Benchmark for Na3CrCl6 (P-31c)

Formation energy. Calculations give -1.868 eV/atom with DFT (r2SCAN), -1.818 eV/atom with r2SCAN+U, -1.717 eV/atom with PET-OMat-S (machine-learned potential) and -1.58 eV/atom with DFT-PBEsol. Measurements give -415.7 kcal/mol, or -1.803 eV/atom (formation enthalpy).